{"compound": "monoclinic ZrO2", "space_group": "P21/c, #14", "system": "defect pair of a F-for-O substitution and a N-for-O substitution (F(O)–N(O))", "method": "HSE06 hybrid DFT", "remark": "F_O–N_O(+6) may not be converged", "pairing energy for F(O)[+1] + N(O)[+5] -> (F(O)–N(O))[+6] (positive if bound) [eV]": -0.58}
{"compound": "sinoite (Si2N2O)", "system": "defect pair of a N-on-O antisite and a N-on-O antisite (N(O)–N(O))", "method": "PBE0", "pairing energy for N(O)[+1] + N(O)[+1] -> (N(O)–N(O))[+2] (positive if bound) [eV]": 2.14, "pairing energy for N(O)[0] + N(O)[+1] -> (N(O)–N(O))[+1] (positive if bound) [eV]": 2.19, "pairing energy for N(O)[0] + N(O)[0] -> (N(O)–N(O))[0] (positive if bound) [eV]": 0.67, "pairing energy for N(O)[-1] + N(O)[-1] -> (N(O)–N(O))[-2] (positive if bound) [eV]": -0.52}